Computed values

At the DFT-HSE06 level, the Si_Al-Te_As associate in B3 aluminum arsenide (remark: shallow levels aren't counted) shows a highest stable charge of 2 e and a lowest stable charge of 0 e. According to DFT-HSE06, the Mg_Si-Cu_i associate in quartz (silicon dioxide) in P3221, #154 (remark: Mg_Si–Cu_i can rearrange into a lower defect; shallow levels aren't counted) has a highest stable charge of 2 e.